According to v2-sregTM, B2 strontium sulphide (under 4.5 GPa pressure) has an orientationally averaged effective hole mass (harmonic average) of 0.423 mₑ.

According to LAK, Sr4TiGeO8 [Cmmm] (on the lattice of Sr4SiGeO8) (remark: doubtful) has an orientationally averaged effective hole mass (harmonic average) of 1.437 mₑ.

At the PBEsol level, orthorhombic barium indate (+2% strain along [010], no Poisson relaxation) (remark: doubtful) shows an orientationally averaged effective hole mass (harmonic average) of 0.759 mₑ.

At the MN15-L level, CIN [R3m] (at 4 GPa) shows an orientationally averaged effective hole mass (harmonic average) of 2.337 mₑ.

According to TASK, NaAs3O4I2 [Amm2] (at 8 GPa) has an orientationally averaged effective hole mass (harmonic average) of 0.494 mₑ.

According to MS0, V2Hf2O7 [C2/m] has an orientationally averaged effective hole mass (harmonic average) of 3.494 mₑ and a max. atomic spin moment m_s of 1.872 μ_B.

At the vdW-DF-cx level, PbAl2HfO6 [Amm2] (remark: doubtful) shows an orientationally averaged effective hole mass (harmonic average) of 1.162 mₑ.

According to TASK, KInI3 [R3] has an orientationally averaged effective hole mass (harmonic average) of 0.936 mₑ.

At the WC level, MgPb3Se4 [P-43m] shows an orientationally averaged effective hole mass (harmonic average) of 0.505 mₑ.

According to PBEsol, Y6WS12 [R-3] has an orientationally averaged effective hole mass (harmonic average) of 0.578 mₑ.

At the GLLB-SC level, AlGaTeSSe [Pc] shows an orientationally averaged effective hole mass (harmonic average) of 0.584 mₑ.

According to BLYP+D3(BJ), C6H2Br2N2O [P212121] (under 1 GPa pressure) (remark: doubtful) has an orientationally averaged effective hole mass (harmonic average) of 6.438 mₑ.

At the LDA+U level, C5FeO5 [C2/c] (under 1 GPa pressure) (remark: doubtful) shows an orientationally averaged effective hole mass (harmonic average) of 5.221 mₑ.

According to LDA, PbZnTe2 [R3m] (-1% biaxial strain parallel to (0001)) has an orientationally averaged effective hole mass (harmonic average) of 0.272 mₑ, a ΔE vs. the undeformed cell of 1.191 meV per atom and a mean biaxial stress (tension positive) of -0.597 GPa.

According to GLLB-SC, ordered PbCdS0.5Se1.5 [Cm] has an orientationally averaged effective hole mass (harmonic average) of 0.529 mₑ.

According to r2SCAN+D3(BJ), C4H4As8 [P21/c] has an orientationally averaged effective hole mass (harmonic average) of 0.892 mₑ.